DFT results

Task: estimate the r2SCAN result for Ga2AlNP2 in No. 44.
Answer: a 3.614 Å, length of lattice vector b 3.671 Å, c lattice constant 15.08 Å, ρ_calc 4.023 g/cm^3, mean nearest-neighbour (NN) spacing 2.163 Å and minimum first-shell distance around P 2.294 Å

Q: What does HSE06 give for RbLiCdS2 in No. 119?
A: The a is 4.208 Å, the c lattice constant is 13.96 Å, the ρ_calc is 3.612 g/cm^3 and the mean nearest-neighbour (NN) spacing is 2.760 Å.

Task: estimate the r2SCAN result for IrRh3 in P4/mmm.
Answer: a 2.695 Å, c lattice constant 7.620 Å, ρ_calc 15.03 g/cm^3 and mean nearest-neighbour (NN) spacing 2.690 Å

Task: estimate the r2SCAN+D3(BJ) result for SnMoS4 in No. 160.
Answer: a 3.376 Å, c lattice constant 36.72 Å, ρ_calc 4.714 g/cm^3 and mean nearest-neighbour (NN) spacing 2.496 Å

Q: What does r2SCAN give for ordered K0.5Na0.5TlI2 in No. 10 (+1.5% [100] uniaxial strain)?
A: The a is 8.588 Å, the length of lattice vector b is 4.855 Å, the c lattice constant is 8.503 Å, the ρ_calc is 4.849 g/cm^3, the mean nearest-neighbour (NN) spacing is 3.414 Å and the minimum first-shell distance around Na is 3.354 Å.

Q: What does HSE06 give for Mg2Cd3S3Te2 in R3m (-0.8% uniaxial strain along [11-20])?
A: The a is 4.302 Å, the c lattice constant is 53.05 Å, the ρ_calc is 4.344 g/cm^3, the mean nearest-neighbour (NN) spacing is 2.570 Å, the minimum first-shell distance around S is 2.447 Å and the longest S–neighbour distance in the first coordination sphere is 2.598 Å.

Task: estimate the r2SCAN result for ordered Mg0.5Zn0.5S0.75Te0.25 in No. 156.
Answer: a 4.028 Å, c lattice constant 13.32 Å, ρ_calc 3.577 g/cm^3 and mean nearest-neighbour (NN) spacing 2.433 Å

Q: What does r2SCAN give for GaBP2 in P3m1 (+1% uniaxial strain along [1-100])?
A: The a is 3.531 Å, the c lattice constant is 5.915 Å, the ρ_calc is 3.727 g/cm^3, the mean nearest-neighbour (NN) spacing is 2.083 Å, the minimum first-shell distance around B is 1.980 Å and the longest B–neighbour distance in the first coordination sphere is 2.139 Å.